Computed values

Crystal & Case & Theory & Remark & ω_harm [cm-1] \\
\hline
α-cristobalite SiO2(101) with 4.9 single silanols per nm² & band of the O-H stretch of weakly hydrogen-bonded OH bonded to Si (the lower in wavenumber of 2 such; one mode per cell) at the reacting site after the step O-SiMe3* + [AlMe2(OiPr)]2 → O-Al2Me3(OiPr)2* + SiMe4 (earlier: SiMe3(NMe2) binds at O-H and loses NMe2 as HNMe2), 1.6 nm² cell & rev-vdW-DF2 & such values missed their lab check in r2SCAN+rVV10; the product may have lower forms & 3591 \\